Ru (P63/mmc), free-standing 0.68 nm thick (11-20) film, 5 atomic layers, with 5 Cl atoms/nm² adsorbed in an ordered layer on the top face, 300 K, current along [1-100]; RPBE on rescaled r2SCAN geometries (remark: not checked against measurements; functionals differ widely on its moments); ballistic conductance per unit width G/W 5.70 G₀/nm; area-normalized ballistic conductance 0.646 ×10¹⁵ S/m²; ballistic conductance per unit area normalised by its bulk value 0.467; σ/σ$_{bulk}$ (same constant τ) 0.147; ratio of majority-spin to total ballistic conductance 49 %; ballistic conductance ratio G/G$_{clean}$ (same crystallographic direction) 0.723
12.5 cat% Y-doped polar orthorhombic HfO$_{2}$ (Pca21) with charge-compensating vacancies on 3.12% of the oxygen sites and dopants sequentially filling neighboring cation layers perpendicular to the c axis, unclamped Hf$_{28}$Y$_{4}$O$_{62}$ supercell, homogeneous polarization inversion via centrosymmetric Pbcm, O shifting across the cation planes; r2SCAN+rVV10 (remark: this method missed its lab check; a more distorted form of the stress-free polar phase is lower; includes an atom's hop to another site; real films switch at far lower fields); intrinsic coercive field from max. dE/dP along the path, forward switching 20.8 MV/cm; backward-switching intrinsic E$_{c}$, from the steepest gradient of the energy–polarization path 22.1 MV/cm
Ni2Al3 (P-3m1), Bi on Ni's site; r²SCAN; Bi Bader charge -1.30 e; Bi site moment, m(Bi) 0 μ_B; relaxation volume 22.0 Å³; minimum Bi-Al distance 2.59 Å; minimum Bi-Ni distance 2.76 Å
reaction Ir(CH2CHCHCH2)(Cp)* → Ir(CH2CHCHCH2)* + (Cp)* on Ir(211) precovered with 7.7 NH per nm², slab cell with a surface area of 1.82 nm²; rev-vdW-DF2 (remark: this method missed its lab check on clean surfaces' barriers; any barrier to entering the layer is left out); transition-state energy referenced to the vapour-phase reactant -0.79 eV
polar orthorhombic HfO$_{2}$ (Pca2$_{1}$), yttrium-titanium pair ($\mathrm{Y_{Hf}}$–$\mathrm{Ti_{Hf}}$), charge 0, spin 1/2, about C1 symmetry, nucleus: O with 3 Hf at 2.05 to 2.15 Å, 2.71 Å from the atom with the most spin; HSE (remark: a lower, rearranged state exists; the electron may be partly the host's own); isotropic part of the ¹⁷O hyperfine tensor -5.67 MHz; anisotropic ¹⁷O hyperfine coupling constant b (A∥ = a + 2b) -5.90 MHz; eQV_zz/h at the ¹⁷O nucleus 1.13 MHz; asymmetry parameter η 0.67; Voronoi atomic spin population ρ 0.032 electrons; atomic s spin population ρ$_{s}$ (PAW sphere) 0.001 electrons
amorphous InGaZnO4 with 6.9 OH per nm², reaction OH* + aniline → NHPh* + H2O (surface group's replacement), 1.16 nm² cell; transition-state theory on HSE06-D3(BJ)//r2SCAN+rVV10 (remark: not checked against measurements; a higher saddle may lie on the way; one patch of a glass that a learned potential made; the barrier may be largely the molecule's release from another site; the products lie above the transition state); log_10 r for barrier crossing from the gas phase (r in s⁻¹ per unoccupied site, p = 1 Torr, T = 300 °C) 4.0; log_10 r for barrier crossing from the gas phase (r in s⁻¹ per unoccupied site, p = 1 Torr, T = 400 °C) 3.5; log10 of the first-order rate constant in s⁻¹ for barrier crossing from the adsorbed state at 100 °C 4.1; log10 of the first-order rate constant in s⁻¹ for barrier crossing from the adsorbed state at 200 °C 6.0; log10 of the first-order rate constant in s⁻¹ for barrier crossing from the adsorbed state at 300 °C 7.3; log10 of the first-order rate constant in s⁻¹ for barrier crossing from the adsorbed state at 400 °C 8.1
orthorhombic Hf$_{0.5}$Zr$_{0.5}$O$_{2}$ capacitor with TiN(111) electrodes, Hf atom (bonded to 1 H at 2.00 Å and 6 O at 2.06 to 2.48 Å; bonded to the added H; 2.7 Å into the orthorhombic Hf0.5Zr0.5O2 from the electrode's outer plane that the polarization points away from) at interstitial H (1.8 Å into the orthorhombic Hf0.5Zr0.5O2 from the electrode's outer plane that the polarization points away from) in a stack; r²SCAN (remark: one small model of the interface; the stack's own moments are left out); ground-state QTAIM charge of Hf 2.29 e; increase in electron population on the core-hole atom from states within about 1 eV of the Fermi energy 0.52
Pmc21 MgZnO$_{2}$ doped with 2.6×10^21 cm^-3 Ga on Mg sites (12.5% substitution), neutral dopants arranged periodically in an ordered alloy, fixed undoped r2SCAN cell, without spin-orbit interaction; TASK on r2SCAN geometries (remark: not checked against measurements); doping-induced valence band edge shift (aligned at the host cores) -0.084 eV; spectral weight retained by the valence band edge 97 %; projection of the VBM state onto Ga 0.4 %; host-core-aligned shift of the conduction band minimum (CBM) with doping -0.464 eV; spectral weight retained by the conduction band edge 95 %; gallium character of the conduction band edge 7.6 %
MoOCl$_{4}$* + Si* → MoOCl$_{3}$* + SiCl* step on Si-terminated Mo$_{3}$Si(110) bearing a Si precoverage of 8.9 atoms per nm², slab cell with a surface area of 1.35 nm²; rev-vdW-DF2 (remark: this method missed its lab check on clean surfaces' barriers; only an estimate, as no saddle converged; it binds differently on the clean surface); change in apparent activation energy relative to the clean surface, both measured from the gas phase 1.26 eV
reaction Hf(cyclo[CCHCHCHCH])(Cp)* → Hf(Cp)* + cyclo[CCHCHCHCH]* on Si-terminated HfSi(210) (axes b < c < a); r2SCAN+rVV10//rev-vdW-DF2 (remark: this method puts whole depositions too far uphill); Δ$_{r}$E for separately adsorbed species 0.43 eV
the reaction Mo((CH3)3CN)2(N(CH3)2)* → Mo((CH3)3CN)2* + N(CH3)2* on Si-terminated Mo5Si3(110); optB88-vdW//rev-vdW-DF2 (remark: the same calculation in rev-vdW-DF2 missed its lab check); barrier height from the adsorbed reactant to the transition state 0.15 eV
a Ga vacancy near the interface of amorphous Al2O3 on β-Ga2O3(-201), 2.3 Å into the β-Ga2O3 from interface 1; TASK (remark: one site in one model; a metastable level in HSE06; includes a wider rearrangement of the stack; the same calculation in HSE06 missed its lab check); E(+1/0) − E$_{V}$(β-Ga$_{2}$O$_{3}$) 1.31 eV
tetragonal (P42/nmc) HfO$_{2}$ co-doped with 3.12 at.% Y and 3.12 at.% P (cation basis), zero external stress, random alloy modelled by one Hf$_{30}$YPO$_{64}$ SQS; r2SCAN+rVV10 (remark: the tetragonal cell is distorted, and is tetragonal only on average); effective coordination number around O 3.2; average first-shell bond length of O 2.095 Å
clean NiAl(110), ordered monolayer of the amine C6H7N (R-NH2 → RNH2*, R = phenyl), coverage 4.33 molecules nm⁻², 2 per surface cell; r2SCAN+rVV10 on rev-vdW-DF2 geometries (remark: this kind of calculation missed its lab check; such changes were mostly too negative); work function shift relative to the uncoated surface -2.26 eV
sixfold-coordinated site on ScF$_{3}$(100), reaction ScI2* + F* + HI(g) → ScI3* + HF(g) at a top Sc atom (originally bonded to 6 F), 1.62 nm² slab cell; r2SCAN+rVV10 (remark: not checked against measurements; a state may be metastable); reaction energy of the ligand's uptake 0.88 eV
ordered Hf$_{0.5}$Zr$_{0.5}$O$_{2}$ (Pc), tantalum-lanthanum pair ($\mathrm{Ta_{Hf}}$–$\mathrm{La_{Zr}}$), ordered phase of the alloy, minimum-energy defect configuration at each q; DD-r2SCAN (remark: not checked against measurements); acceptor level (0/−1) above E$_{v}$ 5.16 eV; pressure derivative of the (0/-1) level position above the valence-band maximum 14 meV/GPa; rate of change with pressure of E$_{C}$ − E$_{T}$ for the (0/-1) level 0 meV/GPa